At the PET-OMat-S (machine-learned potential) level, rhombohedral NaHgBr2 (space group R-3m) shows a lowest optical phonon at the zone centre (negative if imaginary) of 32.18 cm⁻¹. According to SevenNet-l3i5 (machine-learned potential), cubic Pb2YNbO6 (space group Fm-3m) (on the lattice of Ba2YNbO6) has a lowest optical phonon at the zone centre (negative if imaginary) of -179.8 cm⁻¹. At the MACE-MPA-0 (machine-learned potential) level, Co4NbZrSi4 (space group C2/m) shows a lowest optical phonon at the zone centre (negative if imaginary) of 106.6 cm⁻¹. At the PET-OMAD-S (machine-learned potential) level, GeSi2 (space group I-4m2) (-2% uniaxial strain along [001]) shows a lowest optical phonon at the zone centre (negative if imaginary) of 93.70 cm⁻¹.